DFT results

* BiSbTe3 (R3m): CHGNet 0.3.0+D3(BJ) (machine-learned potential) frequency of the lowest Γ-point optical mode (negative values denote imaginary frequencies) 22.50 cm^-1
* coesite (SiO2), -4.5% equibiaxial strain in (001), other strain components zero: MACE-MPA-0 (machine-learned potential) frequency of the lowest Γ-point optical mode (negative values denote imaginary frequencies) 83.01 cm^-1
* ordered InP0.25As0.5Sb0.25 (Pmm2): PET-OMAD-S (machine-learned potential) frequency of the lowest Γ-point optical mode (negative values denote imaginary frequencies) 39.85 cm^-1
* ZrCl, sheet, +0.8% biaxial strain in its plane: LDA frequency of the lowest Γ-point optical mode (negative values denote imaginary frequencies) 83.17 cm^-1
* HfZnO3 (R3c): SevenNet-0 (machine-learned potential) frequency of the lowest Γ-point optical mode (negative values denote imaginary frequencies) 77.59 cm^-1
* ScAl2Sb3 (P-6m2): MACE-MPA-0 (machine-learned potential) frequency of the lowest Γ-point optical mode (negative values denote imaginary frequencies) 62.71 cm^-1
* ordered Sc0.5In0.5N (P4/mmm): LDA frequency of the lowest Γ-point optical mode (negative values denote imaginary frequencies) 153.3 cm^-1
* InSn3 (Pm-3m): MACE-MPA-0 (machine-learned potential) frequency of the lowest Γ-point optical mode (negative values denote imaginary frequencies) 25.95 cm^-1
* ordered Ge0.875Sn0.125 (P3m1), ε_biax = +3% in the (0001) plane: SevenNet-l3i5 (machine-learned potential) frequency of the lowest Γ-point optical mode (negative values denote imaginary frequencies) 40.83 cm^-1
* ordered GeHf0.5Ti0.5O3 (I4mm): r2SCAN frequency of the lowest Γ-point optical mode (negative values denote imaginary frequencies) -218.2 cm^-1
* TiSiO4 (P-6m2): SevenNet-l3i5+D3(BJ) (machine-learned potential) frequency of the lowest Γ-point optical mode (negative values denote imaginary frequencies) -48.08 cm^-1
* A-type Y2O3 (P-3m1), +2% biaxial strain in the (10-10) plane: CHGNet 0.3.0 (machine-learned potential) frequency of the lowest Γ-point optical mode (negative values denote imaginary frequencies) 113.0 cm^-1